DFT results

Nb2Co2InSb (space group I-42d, no. 122) / r2SCAN / highest phonon frequency: 313 cm-1 / highest longitudinal phonon frequency at gamma: 313 cm-1 / mean phonon frequency: 193 cm-1 / Debye temperature of the mean phonon frequency: 371 K / widest phonon gap: 9 cm-1 / zero point energy: 36.0 meV/atom
PbTi2O5 (space group Pmmn, no. 59), n-type conduction / HSE06+SOC / Seebeck coefficient at 300 K (doping 1e+18 per cm³): -628 μV/K / Seebeck coefficient at 300 K (doping 1e+19 per cm³): -430 μV/K / Seebeck coefficient at 300 K (doping 1e+20 per cm³): -232 μV/K / Seebeck coefficient at 300 K (doping 1e+21 per cm³): -59 μV/K